First-principles data

HSE06 on r2SCAN geometries predicts that an O atom (bonded to 1 In and 2 Ga; 3.68 Å from the defect) at interstitial H (charge -1; as H on metal; nearest metals Zn at 1.7 Å, In at 1.9 Å, Zn at 2.9 Å, In at 2.9 Å and In at 3.4 Å) in amorphous InGaZnO₄ with a low mass density of 5.53 g cm⁻³ (remark: such values missed their lab check; a learned potential made the glass; usually not the lowest form at this charge) has a C_Q(¹⁷O) of 6.01 MHz.